Calculated properties

According to hybrid DFT (HSE06), MgHgPbGeAs4 in C2 (remark: doubtful: it includes the strain energy of another functional's geometry) has an E_mix (ref. MgHgPb2As4 and MgHgGe2As4, both I-4) of 6.809 meV/atom.

According to r2SCAN0, Mg2Hg2Pb3GeAs8 in C2 (remark: doubtful: it includes the strain energy of another functional's geometry) has an E_mix (ref. MgHgPb2As4 and MgHgGe2As4, both I-4) of 10.67 meV/atom.

At the DFT (r2SCAN) level, Mg2Hg2PbGe3As8 in C2 shows an E_mix (ref. MgHgPb2As4 and MgHgGe2As4, both I-4) of 10.88 meV/atom.